silver tetraiodomercurate(II) in P21 / r2SCAN meta-GGA / net spin moment 0.00 Bohr magnetons per atom
PbSb2O6-type strontium metaantimonate in P-31m / r2SCAN meta-GGA / net spin moment 0.00 Bohr magnetons per atom
magnesium boronitride in P-6m2 / r2SCAN+rVV10 / net spin moment 0.00 Bohr magnetons per atom
beta-Cu2HgI4 in I-42m / HSE06 hybrid DFT / net spin moment 0.00 Bohr magnetons per atom
Li4MgP2 in R3m / HSE06 hybrid DFT / net spin moment 0.00 Bohr magnetons per atom
FeAsF6 in R3 / r2SCAN+U / net spin moment 0.00 Bohr magnetons per atom
CaPdTe in F-43m / r2SCAN+rVV10 / net spin moment 0.00 Bohr magnetons per atom
KCu8Se8 in P-3m1 / r2SCAN+rVV10 / net spin moment 0.00 Bohr magnetons per atom
Tc2O5F4 in P-1 / r2SCAN+rVV10 / net spin moment 0.00 Bohr magnetons per atom
Cu5Zn4Ga in P4/nmm / r2SCAN meta-GGA / net spin moment 0.00 Bohr magnetons per atom
AlOBr in Pmmn / r2SCAN+rVV10 / net spin moment 0.00 Bohr magnetons per atom
ScAl3O3N2 in P63/mmc / r2SCAN meta-GGA / net spin moment 0.00 Bohr magnetons per atom
YbCuSn in P63mc / r2SCAN meta-GGA / net spin moment 0.00 Bohr magnetons per atom
AlSnO(BO3) in Pnma / r2SCAN meta-GGA / net spin moment 0.00 Bohr magnetons per atom
Si4O7S in R3m / r2SCAN+rVV10 / net spin moment 0.00 Bohr magnetons per atom
AuSiP in P63mc / HSE06 hybrid DFT / net spin moment 0.00 Bohr magnetons per atom
Na4ZnPCl3 in P-3m1 / r2SCAN+rVV10 / net spin moment 0.00 Bohr magnetons per atom
PbSb in Fm-3m / r2SCAN meta-GGA / net spin moment 0.00 Bohr magnetons per atom
SO4Cl2 in C2 / vdW-DF3-opt2 / net spin moment 0.00 Bohr magnetons per atom
Rb2K2BeAs2 in R-3m / r2SCAN meta-GGA / net spin moment 0.00 Bohr magnetons per atom
Mg2RhGe2 in P4/mbm / r2SCAN meta-GGA / net spin moment 0.00 Bohr magnetons per atom
PbCr2S4 in P2/m / r2SCAN+rVV10 / net spin moment 0.86 Bohr magnetons per atom
MgHgPb in I4mm / r2SCAN meta-GGA / net spin moment 0.00 Bohr magnetons per atom
HoPd2Si2 in I4/mmm / r2SCAN meta-GGA (remark: 4f moments left out) / net spin moment 0.00 Bohr magnetons per atom
ordered Zr0.5Ti0.5Se2 in P2/m / r2SCAN+D4 / net spin moment 0.00 Bohr magnetons per atom
RbNbMoO6 in P2 / r2SCAN meta-GGA / net spin moment 0.00 Bohr magnetons per atom
Pb2ThGe2O8 in C2/m / r2SCAN+rVV10 / net spin moment 0.00 Bohr magnetons per atom
NaTmPb2 in I4/mmm / r2SCAN meta-GGA (remark: 4f moments left out) / net spin moment 0.00 Bohr magnetons per atom
Li2Si4O9 in R3 / r2SCAN meta-GGA / net spin moment 0.00 Bohr magnetons per atom
Ba2ZrSe4 in P42/ncm / r2SCAN+rVV10 / net spin moment 0.00 Bohr magnetons per atom
Cs2ThBr6 in P-3m1 / r2SCAN+rVV10 / net spin moment 0.00 Bohr magnetons per atom
K2CaAs2 in Immm / r2SCAN+rVV10 / net spin moment 0.00 Bohr magnetons per atom